DFT results

With DFT (r2SCAN), we obtain for Ca8Mn3N8 (C2/m) a PDOS(E_F) of calcium 3d orbitals per eV per atom of Ca of 0.071, a PDOS(E_F) of manganese 3d orbitals per eV per atom of Mn of 0.73 and a PDOS(E_F) of nitrogen 2p orbitals per eV per atom of N of 0.23. Calculations on Pd5Sn (Cmme) with DFT (r2SCAN) yield a PDOS(E_F) of palladium 4d orbitals per eV per atom of Pd of 0.45, a PDOS(E_F) of tin 5s orbitals per eV per atom of Sn of 0.088 and a PDOS(E_F) of tin 5p orbitals per eV per atom of Sn of 0.23. Calculations on BaIrIn2 (Cmcm) with DFT (r2SCAN) yield a PDOS(E_F) of barium 5d orbitals per eV per atom of Ba of 0.32, a PDOS(E_F) of iridium 5d orbitals per eV per atom of Ir of 0.47, a PDOS(E_F) of indium 5s orbitals per eV per atom of In of 0.050 and a PDOS(E_F) of indium 5p orbitals per eV per atom of In of 0.44. Calculations on Ni2GeP (Pnma) with DFT (r2SCAN) yield a PDOS(E_F) of nickel 3d orbitals per eV per atom of Ni of 0.30, a PDOS(E_F) of germanium 4s orbitals per eV per atom of Ge of 0.037, a PDOS(E_F) of germanium 4p orbitals per eV per atom of Ge of 0.22 and a PDOS(E_F) of phosphorus 3p orbitals per eV per atom of P of 0.22.